Ga6SeS5, sheet; PBE; average nearest-neighbor distance 2.383 angstrom; out-of-plane distance between the outermost atoms 4.807 angstrom; lattice constant a 6.358 angstrom; mean separation ⟨d⟩ between selenium and its 3 closest neighbors 2.482 angstrom; mean separation ⟨d⟩ between sulfur and its 3 closest neighbors 2.375 angstrom
ordered TiSi0.5Ge0.5 [C2/m, #12], (010)-oriented surface, 3.7 Å film; PBE; average nearest-neighbor distance 2.626 angstrom; film thickness measured between the outermost atomic centers 2.378 angstrom; minimum interatomic distance 2.543 angstrom
Al1 Ga2 In3 Se3 Te3, two-dimensional structure; PBEsol; average nearest-neighbor distance 2.607 angstrom; out-of-plane distance between the outermost atoms 5.210 angstrom; lattice constant a 6.931 angstrom; mean separation ⟨d⟩ between gallium and its 4 closest neighbors 2.573 angstrom; mean separation ⟨d⟩ between aluminum and its 4 closest neighbors 2.538 angstrom
LaScSb (lanthanum scandium antimonide) [I4/mmm, #139], (100)-oriented surface, 9.0 Å film; PBEsol; average nearest-neighbor distance 3.085 angstrom; film thickness measured between the outermost atomic centers 7.064 angstrom; minimum interatomic distance 2.987 angstrom
TaVS5 [Pmm2], sheet, 1 layer; PBE+D3(BJ); average nearest-neighbor distance 2.235 angstrom; out-of-plane distance between the outermost atoms 6.205 angstrom; lattice constant a 4.237 angstrom; b-axis length 4.721 angstrom
tetragonal scheelite BVO, (001)-oriented surface, 8.8 Å film; PBE; average nearest-neighbor distance 1.841 angstrom; film thickness measured between the outermost atomic centers 7.599 angstrom; minimum interatomic distance 1.682 angstrom
tetragonal ZrOS [P4/nmm], (100) surface, 7.2 Å film; r2SCAN; average nearest-neighbor distance 2.290 angstrom; film thickness measured between the outermost atomic centers 6.688 angstrom; minimum interatomic distance 2.013 angstrom
B1 niobium monocarbide, (001)-oriented surface, 8.9 Å film; PBEsol; average nearest-neighbor distance 2.130 angstrom; film thickness measured between the outermost atomic centers 6.743 angstrom; minimum interatomic distance 2.037 angstrom
TiGaSb (titanium gallium antimonide) [Fdd2, #43], (100)-oriented surface, 5.3 Å film; PBEsol; average nearest-neighbor distance 2.596 angstrom; film thickness measured between the outermost atomic centers 3.606 angstrom; minimum interatomic distance 2.575 angstrom
ordered Hf0.5Zr0.5Si [P2_1/c, #14], (100)-oriented surface, 12.2 Å film; PBEsol; average nearest-neighbor distance 2.543 angstrom; film thickness measured between the outermost atomic centers 11.37 angstrom; minimum interatomic distance 2.367 angstrom
SrIn2As2 (strontium indium arsenide) [P6_3/mmc, #194], (11-20)-oriented surface, 8.6 Å film; PBE; average nearest-neighbor distance 2.727 angstrom; film thickness measured between the outermost atomic centers 6.671 angstrom; minimum interatomic distance 2.584 angstrom
Hf-Ga compound HfGa2 [I4_1/amd, #141], (001)-oriented surface, 6.3 Å film; PBEsol; average nearest-neighbor distance 2.785 angstrom; film thickness measured between the outermost atomic centers 4.449 angstrom; minimum interatomic distance 2.750 angstrom
MgS2 (magnesium sulfide) [R-3m, #166], (11-20)-oriented surface, 7.9 Å film; PBEsol; average nearest-neighbor distance 2.235 angstrom; film thickness measured between the outermost atomic centers 6.125 angstrom; minimum interatomic distance 2.090 angstrom
diiron silicide [P-3m1, #164], (10-10)-oriented surface, 13.6 Å film; PBE; average nearest-neighbor distance 2.374 angstrom; film thickness measured between the outermost atomic centers 12.54 angstrom; minimum interatomic distance 2.345 angstrom
matlockite-type BaFCl, (100)-oriented surface, 4.4 Å film; PBE; average nearest-neighbor distance 2.723 angstrom; film thickness measured between the outermost atomic centers 3.044 angstrom; minimum interatomic distance 2.563 angstrom
Al1 As2 Ga2 N1 [I-4m2, #119], (100)-oriented surface, 3.8 Å film; PBE; average nearest-neighbor distance 2.165 angstrom; film thickness measured between the outermost atomic centers 3.634 angstrom; minimum interatomic distance 1.866 angstrom
pyrite-type palladium diselenide, (001)-oriented surface, 12.4 Å film; PBEsol; average nearest-neighbor distance 2.463 angstrom; film thickness measured between the outermost atomic centers 10.82 angstrom; minimum interatomic distance 2.409 angstrom
ordered Hf0.25Zr0.75 [P-6m2, #187], (11-20)-oriented surface, 6.4 Å film; PBEsol; average nearest-neighbor distance 2.961 angstrom; film thickness measured between the outermost atomic centers 4.548 angstrom; minimum interatomic distance 2.945 angstrom
TiNbGe2 (titanium niobium germanide) [Cmmm, #65], (100)-oriented surface, 3.6 Å film; PBEsol; average nearest-neighbor distance 2.586 angstrom; film thickness measured between the outermost atomic centers 1.870 angstrom; minimum interatomic distance 2.584 angstrom
Hf2 S4 Se3 Te1 Zr2, two-dimensional structure; PBE; average nearest-neighbor distance 2.615 angstrom; out-of-plane distance between the outermost atoms 3.530 angstrom; lattice constant a 7.513 angstrom; b-axis length 12.97 angstrom; mean separation ⟨d⟩ between selenium and its 3 closest neighbors 2.689 angstrom; mean separation ⟨d⟩ between tellurium and its 3 closest neighbors 2.914 angstrom
Co2InSb (cobalt indium antimonide) [P2_1, #4], (100)-oriented surface, 9.9 Å film; PBEsol; average nearest-neighbor distance 2.502 angstrom; film thickness measured between the outermost atomic centers 10.07 angstrom; minimum interatomic distance 2.361 angstrom
C2 N3 Zr5 [C2/m, #12], (100)-oriented surface, 10.9 Å film; PBEsol; average nearest-neighbor distance 2.187 angstrom; film thickness measured between the outermost atomic centers 10.08 angstrom; minimum interatomic distance 2.102 angstrom
Zr2InC MAX phase, (10-10)-oriented surface, 14.4 Å film; PBEsol; average nearest-neighbor distance 2.464 angstrom; film thickness measured between the outermost atomic centers 13.16 angstrom; minimum interatomic distance 2.179 angstrom
Sr-La compound SrLa, (11-20) thin film, about 8 Å thick, with Ca for the outermost Sr; PBEsol; average nearest-neighbor distance 3.505 angstrom; out-of-plane distance between the outermost atoms 5.828 angstrom; first-neighbor distance from a substitutional site to the film's host atoms 3.844 angstrom